Computed values

P42/nmc tetragonal HfO₂, Gd on 12.5% of cation sites, compensating O vacancies on 3.12% of O sites, lattice-matched to the polar phase's (001) plane under +2% biaxial strain, own minimum-energy orientation, cation disorder from a single Hf₂₈Gd₄O₆₂ SQS | r²SCAN+rVV10 (remark: the tetragonal cell is distorted, and is tetragonal only on average) | Bader charge of Gd (average) 2.21 e | Bader charge of Hf (average) 2.72 e | Bader charge of O (average) -1.37 e
pair of neutral H and Li atoms in vacuum, lowest electronic state found, relative to the separated-atom limit | scalar-relativistic ωB97M-V (remark: not checked against measurements) | pair potential V(r) at r = 1.2 Å -1.762 eV
Sr+Sn co-substituted AlN in the zinc blende structure (cation site fractions: Sr 16.7%, Sn 16.7%), zero external stress, random alloy modelled by one Al₃₂Sr₈Sn₈N₄₈ SQS | r²SCAN+rVV10 (remark: the same calculation in HSE06 missed its lab check) | calculated bandgap (counting any defect levels) 1.11 eV
bare RuAl(110), Cl atom (in Cl2Si; bonded to Si; one of 2 alike) of reacted Si2Cl6 (split into Cl3Si2 (on Ru) and 3 × Cl (on Al and Ru)), coverage 1.00 per nm² | r²SCAN on r²SCAN+rVV10 geometries (remark: other products may be lower) | net Bader charge of the chlorine atom in the ground state -0.75 e | final-state Bader charge of Cl, including the core-hole charge -0.06 e | gain in QTAIM electron population of the adsorbate due to the core hole (exaggerates the charge transfer) 0.86
Si4O5N2 on Si(001), Si dangling bond (backed by two N and one O) with B in place of the Si (charge 0; 1.6 Å into the amorphous Si4O5N2 from the interface; nearest its centre are B at 0.0 Å, O at 1.4 Å and N at 1.5 Å) in a stack | PBEsol on HSE06 geometries (remark: atoms' shifts narrowly missed their lab check; one small model of the interface) | defect-induced Si 2p core-level binding energy shift (initial-state approximation, mean of 2 atoms at 2.9 Å from the defect centre) 0.01 eV | defect-induced Si 2p BE shift in the initial-state approximation (one atom, 3.0 Å from the defect center) 0.32 eV | defect-induced O 1s BE shift in the initial-state approximation (one atom, 3.0 Å from the defect center) -0.08 eV | defect-induced N 1s BE shift in the initial-state approximation (one atom, 3.3 Å from the defect center) -0.02 eV | defect-induced O 1s BE shift in the initial-state approximation (one atom, 3.4 Å from the defect center) -0.04 eV | defect-induced Si 2p BE shift in the initial-state approximation (one atom, 3.5 Å from the defect center) -0.03 eV
gaseous TaOCl2, name: dichlorooxotantalum | B2GP-PLYP-D3(BJ)//ωB97X-D3(BJ) (remark: not checked against measurements) | IP_vert 9.05 eV | adiabatic IE 8.59 eV | electron affinity at the fixed neutral geometry 1.83 eV | adiabatic electron affinity (EA_a) 1.90 eV | vertical detachment energy of the anion 1.96 eV
the gas-phase dissociative ionization e⁻ + AlCl2(OiPr) → AlCl(OiPr)⁺ (rearranged) + Cl + 2 e⁻ | CCSD(T)//ωB97X-D3(BJ) (remark: not checked against measurements) | thermochemical threshold at 0 K 12.14 eV
pseudomorphic Co on TiN(111) with 1 ML O in place of the next N layer | rev-vdW-DF2 (remark: the same calculation in r2SCAN+rVV10 missed its lab check on wetting; an idealized termination) | wetting energy per atom for monolayer 1 (relative to unstrained bulk metal, negative if wetting is favorable) 2.11 eV | layer 2 addition energy per atom, relative to the equilibrium bulk metal -0.06 eV | layer 3 addition energy per atom, relative to the equilibrium bulk metal 0.60 eV | change in surface energy on adding the first monolayer, relative to the bulk metal 4.38 J/m2 | Eb per atom at 1 ML vs. free atoms (positive = bound) 3.06 eV
solid Ga(C3H9Sb)Cl3 (C3H9Sb has SMILES [CH3][Sb]([CH3])[CH3]), molecular solid crystallizing in Pnma with 4 formula units in the primitive cell | rev-vdW-DF2 | volumetric mass density 2.314 g/cc | minimum cell length 6.408 Å | second-largest lattice constant 9.995 Å | length of the longest crystallographic axis 15.365 Å | lowest optical phonon frequency at q = 0 4 cm-1
Cd-substituted polar orthorhombic Hf₀.₅Zr₀.₅O₂ with Cd on 9.38% of cation sites and 4.69% of the O sites vacant to compensate it, zero external stress, random alloy modelled by one Zr₁₅Hf₁₄Cd₃O₆₁ SQS | HSE06 (remark: not checked against measurements; the polar phase is strongly distorted; a more distorted form of the stress-free polar phase is lower) | mean electronic dielectric constant 4.45
amorphous indium gallium oxide (In:Ga = 1:1 in atomic ratio) with interstitial fluorine, site occupied as fluoride at defect charge -1, F shared by two In cations 2.16 and 2.28 Å away, electron chemical potential at the CBM, ½F₂ reference state | r2SCAN (remark: a learned potential made the glass; not checked against measurements; one site in one model) | E_form, charge state -1 -3.30 eV
zinc-blende indium monoarsenide (space group F-43m, cubic), C atom occupying an As lattice site (CAs), charge state -1, free-carrier scattering neglected, defect concentration 1 × 10²⁰ cm⁻³ | r²SCAN + T-matrix and Boltzmann transport (remark: this method missed its lab check on dopants that give free carriers; the defect's scattering is probably a little low; the host's gap nearly or wholly closes in this functional) | lattice thermal conductivity κL at 200 K 26.4 W m-1 K-1 | lattice thermal conductivity κL at 400 K 13.4 W m-1 K-1 | lattice thermal conductivity κL at 600 K 8.58 W m-1 K-1
the aqueous cleavage of the Ga-N bond of Ga(OH)2(H2O)-NHGa(OH)2(H2O) (a cluster model of GaN) by H2SO4, 3 further explicit waters, etchant at 1 mol/L, its parts already together, a path on which the metal first binds the new group | LC-ωPBE-D3(BJ)/SMD//B3LYP-D4 (remark: this method missed its lab check; the vibrations don't confirm a saddle; includes the metal's uptake of water; the metal may hold too few waters; forms with a further bridge, which can be much lower, were left out) | G_rel of the Ga–O bond-forming, H-transfer transition state TS1 (25 °C, zero at separated reactants) -32.3 kJ mol⁻¹
β-Ga₂O₃(010) slab with a fluorinated surface holding 11.6 F per nm², ligand transfer F* + AlCl(CH3)2 → Cl* + AlF(CH3)2, which hands Cl to a top Ga atom (originally bonded to 3 F and 2 O; already with 1 Cl in place of as many F), 1.37 nm^2 surface supercell | r²SCAN+rVV10 (remark: not checked against measurements; other bonds change too; the surface is metastable, as it has a lower form) | E(adsorbed products) − E(separated reactants) -2.00 eV
the gas-phase ion-pair formation e⁻ + InMe2(PH3) → InMe(PH3)⁺ + CH3⁻ + e⁻ | B2GP-PLYP-D3(BJ)//ωB97X-D3(BJ) (remark: not checked against measurements) | thermochemical threshold at 0 K 7.91 eV
the reaction Ti(CH3CH(CH3)O)4* → Ti(CH3CH(CH3)O)3(CH3C(CH3)O)* + H* on N/Ti-terminated TiN(100) | rev-vdW-DF2 (remark: this method puts whole depositions too far uphill) | reaction energy with each species adsorbed separately 1.35 eV